compound  case  functional  remark  frequency of the lowest phonon-scattering resonance, sharp or broad, determined from scattering phase shifts [THz]
ZB GaAs  Br-on-As substitution, charge +2  PBEsol (partly with r2SCAN force constants) + T-matrix  not checked against measurements; the defect's scattering is probably a little low; a charged defect's resonance can depend on the cell's size  2.9